DFT results

Br3 Cs1 In1 [R-3] by GGA-PBEsol -> me* 0.24 m_e
Cd2 Hg1 S1 Se2 [P3m1] by r²SCAN -> me* 0.05 m_e
Ga1 In7 Se8 [Cm] by HSE12s+SOC -> me* 0.13 m_e
Br1 Rh1 Te1 [R3m] by HSE -> me* 0.54 m_e
1T-calcium iodide by rVV10 -> me* 0.70 m_e
Al2 As5 Ga1 In2 [C2] by DFT-LDA -> me* 0.04 m_e
Al1 P1 Se3 [R3] by rVV10 -> me* 0.32 m_e
As4 Ga2 Si1 Zn1 [I-42m] by rSCAN (remark: doubtful) -> me* 0.08 m_e
Al3 Ga3 In2 S4 Te4 [Cm] by r2SCAN+D3(BJ) (remark: doubtful: the gap is so narrow that the bands may be inverted) -> me* 0.29 m_e
Al2 Cu4 Ga1 In1 S8 [Amm2] by GGA-PBEsol -> me* 0.16 m_e
Hg2Mg5CdTe8 [Pm] by r²SCAN -> me* 0.11 m_e
Bi2 Cs1 Na5 [P3m1] by TASK -> me* 0.18 m_e
Mg2Cd3Se2Te3 [I-4m2] by r²SCAN -> me* 0.16 m_e
Sr2Ag4Te3S [Amm2] by BEEF-vdW -> me* 0.12 m_e
La2PbI2 [P-3m1] by DFT-LDA (remark: doubtful: the gap is so narrow that the bands may be inverted) -> me* 0.27 m_e
TiSnPtS6 [R3], sheet, 2 layers by DFT-LDA -> me* 0.88 m_e
Al1 Ga1 S1 Se1 [P3m1], 2D sheet, N = 2 layers by HSE06+D3 -> me* 0.54 m_e
ZnS2C2O6F6 [R-3], sheet, 1 layer by rVV10 -> me* 1.00 m_e
CoPTe [P213] by r²SCAN -> me* 2.61 m_e
Br2 Cl4 Pt1 Ra1 [C2] by GGA-PBEsol (remark: doubtful) -> me* 0.44 m_e
Sn2O3 (tin sesquioxide) [R-3], 2D sheet, N = 2 layers by r2SCAN+rVV10 -> me* 0.82 m_e
In2 Se5 [C2/m] by MS-PBEl -> me* 0.22 m_e
TaSe2H [R3m] by HSE12s -> me* 0.53 m_e
Ge4 S1 Sn2 Te5 [Pm] by r²SCAN (remark: doubtful: the gap is so narrow that the bands may be inverted) -> me* 0.18 m_e
Al1 In2 Se3 [P1], 2D sheet, N = 2 layers by rev-vdW-DF2 -> me* 0.17 m_e
Bi2 In1 S1 Sb1 Te5 [Pm] by PBEsol+D3(BJ) (remark: doubtful: the gap is so narrow that the bands may be inverted) -> me* 0.17 m_e
Cs4Pd2TeSe3 [Pm] by GGA-PBEsol -> me* 0.70 m_e
In2Ga3P2Sb3 [Cm] by r²SCAN (remark: doubtful: the gap is so narrow that the bands may be inverted) -> me* 0.04 m_e
Cl1 Cs1 F2 [Pnnm] by SCAN+rVV10 (remark: doubtful) -> me* 2.83 m_e
Cd4 Mg3 S2 Te6 Zn1 [Cm] by r²SCAN -> me* 0.16 m_e
S4 Sb6 Se2 Te3 [Cm], 2D sheet, layer count 1 by DFT-LDA -> me* 0.12 m_e
Ag1 As2 Rb5 [R-3m] by GGA-PBEsol -> me* 0.17 m_e